ThSbNSe2 (P4/nmm); HSE06; theoretical band gap 0.1 eV
RbAgPb2Br6 (R3); HSE06; theoretical band gap 3.3 eV
NaCl-type radium oxide; r2SCAN; theoretical band gap 2.2 eV
NiY4Te2Se (P2/m); HSE06; theoretical band gap 0.0 eV
Li11Co2O8 (Pmm2); HSE06; theoretical band gap 2.1 eV
Ti2AuO (Cmcm); r2SCAN; theoretical band gap 0.0 eV
RuY3Ca (C2/m); r2SCAN; theoretical band gap 0.0 eV
Rb2Na2BaF7 (C2/m); HSE06; theoretical band gap 1.4 eV
Yb2Te4O11 (C2/c); HSE06; theoretical band gap 3.9 eV
FeCdK2Cl6 (P-1); r2SCAN+U+rVV10; theoretical band gap 2.9 eV
CoTm2BaO5 (Pnma); HSE06 (remark: 4f levels left out); theoretical band gap 3.9 eV
Pu2PdKS4 (Cmcm); HSE06; theoretical band gap 0.0 eV
Bi2Ba3O7 (I4/mmm); HSE06; theoretical band gap 0.0 eV
Mn3Rb6Cl14 (P3); HSE06; theoretical band gap 1.2 eV
orthorhombic carnegieite AlNaSiO4; HSE06; theoretical band gap 6.5 eV
Zn2TiO4 (dizinc titanate) (C2/m); HSE06; theoretical band gap 4.0 eV; vs measured: Zn2TiO4 (cubic inverse spinel, Fd-3m): optical gap 3.56 eV (direct Tauc plot, phase assigned within multiphase powder, diffuse reflectance Tauc plot)
C12H24MnN10O10 (P-1); HSE06; theoretical band gap 3.8 eV
Cs3RbTl2Br6 (C2/m); HSE06; theoretical band gap 4.5 eV
Ga2Pd5 (Pnma); r2SCAN; theoretical band gap 0.0 eV
IrNiMn2 (I-4m2); r2SCAN; theoretical band gap 0.0 eV
Cs4PoSe (P4/mmm); HSE06; theoretical band gap 2.3 eV
BAsO3 (P-1); HSE06; theoretical band gap 5.6 eV
Zn4Ca3Sr2 (P21/c); r2SCAN; theoretical band gap 0.0 eV
TaTiSr2O6 (P4/mmm); r2SCAN+U; theoretical band gap 0.0 eV
PuRb2I2Br4 (C2/m); r2SCAN+rVV10; theoretical band gap 0.8 eV
SnZnCo2 (P4/mmm); r2SCAN; theoretical band gap 0.0 eV
PtPd3La2P4 (P-4m2); r2SCAN; theoretical band gap 0.0 eV
VInRbCl6 (P-31c); HSE06; theoretical band gap 3.0 eV
InPtHfLi (F-43m); HSE06; theoretical band gap 1.4 eV
Sc2FeBiO6 (R3); HSE06; theoretical band gap 3.0 eV
Sn2Ni2Ce (I4/mmm); HSE06; theoretical band gap 0.0 eV; vs measured: Sn2Ni2Ce (CaBe2Ge2 type, P4/nmm): band gap 0 eV (a metal, no gap)
Tl2Ag2NpS4 (C2/m); r2SCAN; theoretical band gap 0.8 eV